Computed values

We ran r2SCAN+rVV10//rev-vdW-DF2 on the reaction of one Ni(CH₂CHCH₂)₂, one AlI₃ and 5/2 H₂, all in the gas phase, to give one solid NiAl plus 2 gaseous CH₃CHCH₂ and 3 gaseous HI (remark: this method missed its lab check, putting depositions too far uphill) and found that its E_elec(products) − E_elec(reactants) is -0.23 eV, its free energy change of the reaction at 200 °C, 1 bar of each gas is -0.70 eV, its free energy change of the reaction at 300 °C, 1 bar of each gas is -0.82 eV and its free energy change of the reaction at 400 °C, 1 bar of each gas is -0.93 eV.